{"compound": "TaAs", "space_group": "I41md", "method": "TM", "volume per atom [Å^3/atom]": 17.1}
{"compound": "Ca2ThTeS3", "space_group": "Amm2", "method": "r2SCAN", "volume per atom [Å^3/atom]": 29.0}
{"compound": "NbZn2Mg", "space_group": "P4/mmm", "system": "at the lattice parameters of NbZn2Al", "method": "HSE06", "average DOS within approximately ±0.2 eV of the Fermi level [states/eV per atom]": 0.339, "average Fermi velocity [10⁵ m/s]": 5.534}
{"compound": "Fr2GeCl4", "space_group": "I4/mmm", "method": "r2SCAN", "remark": "without LO-TO splitting", "maximum zone-center phonon frequency (no LO-TO splitting) [1/cm]": 182}
{"compound": "MoF3", "space_group": "R-3c", "method": "r2SCAN+rVV10", "remark": "not the ground state; doubtful: it relaxed to a cell whose proportions differ from the given one's by over 8%", "formation energy from the elements [eV atom⁻¹]": -2.60}
{"compound": "LiZnSb", "space_group": "F-43m", "method": "PBEsol", "calculated smallest direct gap [eV]": 0.758}
{"compound": "Hf2Ge", "space_group": "I4/mcm", "method": "OFR2", "average DOS within approximately ±0.2 eV of the Fermi level [states/eV per atom]": 0.396}
{"compound": "Y2AsO2", "space_group": "I4/mmm", "method": "HSE06", "incompressibility [GPa]": 82}
{"compound": "YPt5Te", "space_group": "P4/mmm", "method": "r2SCAN+SOC", "formation energy from the elements [eV atom⁻¹]": -0.59}
{"compound": "Fr2KYI6", "space_group": "Fm-3m", "method": "PET-MAD-S 1.6 (machine-learned potential)", "volume per atom [Å^3/atom]": 51.8}
{"compound": "Ga4AlN4As", "space_group": "I-4m2", "system": "external pressure of 5 GPa", "method": "PBEsol", "lowest zone-center optical phonon frequency (negative if imaginary) [1/cm]": 65.91}
{"compound": "Mg2Zn3SSe4", "space_group": "R3m", "method": "PBEsol", "incompressibility [GPa]": 59}
{"compound": "Ba2AuSb", "space_group": "Fm-3m", "method": "evGW0@r2SCAN", "calculated bandgap [eV]": 1.15}
{"compound": "RbKScF5", "space_group": "Pmmm", "method": "TM", "electron effective mass [m0]": 0.60}
{"compound": "In3GaAl2Sb6", "space_group": "P3m1", "method": "SCAN0", "calculated smallest direct gap [eV]": 1.058}
{"compound": "GaSnSb", "space_group": "P-3m1", "method": "OFR2", "volume per atom [Å^3/atom]": 30.6}
{"compound": "LuAg2In", "space_group": "Fm-3m", "method": "PET-OMAD-S (machine-learned potential)", "volume per atom [Å^3/atom]": 19.8}
{"compound": "CdHg2Te3", "space_group": "Cmc21", "method": "SOGGA11-X", "calculated bandgap [eV]": 1.97}
{"compound": "AgCuO2", "space_group": "Pmmm", "method": "PBEsol+DMFT", "maximum dynamically screened moment of a d shell in the paramagnetic state [μ_B]": 0.385, "largest unscreened (instantaneous) d-shell local moment [μ_B]": 0.844, "quasiparticle mass enhancement factor m*/m_b": 1.931}
{"compound": "Ta4W2Ru3", "space_group": "P-3m1", "method": "r2SCAN", "density [g/cm³]": 16.07, "average distance from each atom to its closest neighbor [Å]": 2.683, "cell parameter a [Å]": 4.495, "unit cell dimension c [Å]": 8.235, "mean first-shell distance ⟨R⟩ for the Ru site [Å]": 2.894}
{"compound": "ordered Mg0.5Hg0.5Se", "space_group": "P3m1", "method": "WC", "formation energy from the elements [eV atom⁻¹]": -0.76}
{"compound": "K5AuIBr3", "space_group": "Cm", "method": "PBEsol", "calculated bandgap [eV]": 3.43}
{"compound": "AuHg2AlS4", "space_group": "I-42m", "method": "r2SCAN", "remark": "without LO-TO splitting", "maximum zone-center phonon frequency (no LO-TO splitting) [1/cm]": 414}
{"compound": "AgPbSeF", "space_group": "P4/nmm", "method": "LDA", "remark": "doubtful: it includes the strain energy of another functional's geometry", "formation energy from the elements [eV atom⁻¹]": -1.05}